Calculated properties

crystal & space group & case & method & remark & result \\
\hline
Mg$_{6}$MnGa$_{2}$(10$\bar{1}$0) surface & P$\bar{6}$2m & 6.9 Å film & vdW-DF-cx & not the ground state & work function φ 3.91 eV \\
MgAu2Ga & P63/mmc & (10-10) surface, 7.6 Å film & vdW-DF-cx & doubtful: it includes the strain energy of another functional's geometry & γ$_{surf}$ 1.52 J m⁻² \\
LaPd2Al3 & P6/mmm & In substituting for Pd, 1 in 12 & OFR2 & - & density of states N(E) averaged over approximately E$_{F}$ ± 0.4 eV 0.438 states/eV per atom \\
Mg$_{5}$LaAg$_{4}$(110) surface & P4/mmm & 9.3 Å film & r²SCAN & - & γ$_{surf}$ 0.86 J m⁻² \\
MnPt$_{2}$Pd$_{6}$ & C2/m & - & GGA-PBEsol & not the ground state & magnetic moment per atom 0.52 Bohr magnetons per atom \\
PbFCl-type NdSF(001) surface & - & 6.8 Å film & MS0 & - & magnetic moment per atom 1.00 Bohr magnetons per atom \\
CrPdAgAu & Pmmm & - & optB86b-vdW & - & magnetic moment per atom 1.04 Bohr magnetons per atom \\
ZrTeS$_{4}$ & P2/m & sheet, 2 layers & MACE-MPA-0+D3(BJ) (machine-learned potential) & - & cleavage energy E$_{cl}$ 0.27 J m⁻² \\